Computed values

We ran BLYP+D3 on CsCuCl3 in #20 ((001) plane strained biaxially by -0.5%) (remark: doubtful: the gap is so narrow that the bands may be inverted) and found that its hole conductivity effective mass (directional harmonic mean) is 1.914 m_0.
When Tl6SiGeF14 in #65 is calculated with r2SCAN (remark: doubtful), the hole conductivity effective mass (directional harmonic mean) is 1.244 m_0.
We ran GLLB-SC on WMoS2Se2 in #6 ((001) plane strained biaxially by -4.5%) and found that its hole conductivity effective mass (directional harmonic mean) is 1.104 m_0.
We ran GFN1-xTB (tight binding) on SnSi6C7 in #160 (under 8 GPa) and found that its hole conductivity effective mass (directional harmonic mean) is 1.243 m_0.
We ran PBE+D3(BJ) on HfSnCl8 in #3 (remark: doubtful) and found that its hole conductivity effective mass (directional harmonic mean) is 2.519 m_0.
When NaBiSeTe in #160 is calculated with PBE (remark: doubtful), the hole conductivity effective mass (directional harmonic mean) is 0.547 m_0.
We ran PBE+D3(BJ) on Al8Se7S in Cm (on the lattice of Ga8Se7S) and found that its hole conductivity effective mass (directional harmonic mean) is 0.387 m_0.
When GeBi2Sb2Te7 in #156 is calculated with LDA (remark: doubtful: the gap is so narrow that the bands may be inverted), the hole conductivity effective mass (directional harmonic mean) is 0.052 m_0.
We ran PBE on GaAl2Sb3 in #44 and found that its hole conductivity effective mass (directional harmonic mean) is 0.127 m_0.
When Se in #152 is calculated with LDA, the hole conductivity effective mass (directional harmonic mean) is 0.226 m_0. Experimentally, Se (P3121) has a hole mass of 1.4 m_e (trigonal, density-of-states).
When ordered SnS1.8Se0.2 in #156 is calculated with PBE+D3(BJ), the hole conductivity effective mass (directional harmonic mean) is 0.532 m_0.
When SiP2O7 in #176 ((0001) plane strained biaxially by -1%) is calculated with PBEsol, the hole conductivity effective mass (directional harmonic mean) is 1.862 m_0, the elastic strain energy is 1.462 meV per atom and the average of the two in-plane principal stresses (tension taken as positive) is -1.485 GPa.
When Hf2GeSiO8 in #65 is calculated with PBE, the hole conductivity effective mass (directional harmonic mean) is 1.676 m_0.
We ran PBEsol on Cs2Ge2Cl3Br3 in P4mm and found that its hole conductivity effective mass (directional harmonic mean) is 0.059 m_0.
We ran PBEsol on ordered Ga0.25Al0.75N in #12 (+2% (001) biaxial strain, out-of-plane dimension fixed) and found that its hole conductivity effective mass (directional harmonic mean) is 0.478 m_0, its elastic strain energy is 12.12 meV per atom and its average of the two in-plane principal stresses (tension taken as positive) is 9.386 GPa.
When InGaAlP3 in #44 ((001) plane strained biaxially by +1%) is calculated with PBE, the hole conductivity effective mass (directional harmonic mean) is 0.217 m_0, the elastic strain energy is 1.556 meV per atom and the average of the two in-plane principal stresses (tension taken as positive) is 1.094 GPa.